DFT results

RbAlO2 [Pna21], (010) surface, 11.9 Å film / HSE06@PBE / ionization energy: 5.84 eV
(110) chalcopyrite-type CuPN2 surface, 6.2 Å thin film / DFT-r2SCAN / ionization energy: 5.67 eV
GaS, freestanding sheet / HSE06@PBE / ionization energy: 6.80 eV
(100) Cs2NF surface [Imm2], 7.4 Å thin film / DFT-PBEsol / ionization energy: 4.10 eV
InSb, (110) thin film, thickness ≈ 11 Å, Bi substituted for the outermost Sb / PBE0@PBE / ionization energy: 4.76 eV
(101) Bi2O2Te surface [I4/mmm], 7.7 Å thin film / DFT-PBEsol / ionization energy: 4.23 eV
InAl2Sb3 [P3m1], (11-20) surface, 6.7 Å film / HSE06@PBE / ionization energy: 5.12 eV
(100) ScBS3 surface [I-4m2], 3.4 Å thin film / DFT-PBEsol / ionization energy: 5.69 eV
(11-20) Zn4CdS4Se surface [R3m], 7.8 Å thin film / DFT-PBEsol / ionization energy: 5.95 eV
stishovite (SiO2) [P42/mnm], (001) surface, 8.1 Å film / DFT-PBE / ionization energy: 6.81 eV; vs measured: SiO2 (amorphous): ionisation energy 9.4 eV
(11-20) PdRb2C2 surface [P-3m1], 5.5 Å thin film / DFT-PBE / ionization energy: 1.55 eV
(010) ZnPbS2 surface [Cm], 3.7 Å thin film / DFT-PBEsol / ionization energy: 5.55 eV
(11-20) Al5N2P2As surface [R3m], 5.4 Å thin film / DFT-PBEsol / ionization energy: 5.19 eV
(100) MgPbO2 surface [P4/nmm], 8.0 Å thin film / PBE+D3 / ionization energy: 4.31 eV
(10-10) wurtzite MgTe surface, 15.8 Å thin film / DFT-PBE / ionization energy: 5.80 eV
(11-20) GaAlO3 surface [R3c], 9.7 Å thin film / PBE+D4 / ionization energy: 7.01 eV